Calculated properties

crystal; symmetry; method; cell volume per atom [Å^3/atom]
KNaPo; P4/nmm; GGA-PBEsol; 36.5
CdPbSeTe; P4/nmm; r2SCAN meta-GGA; 29.6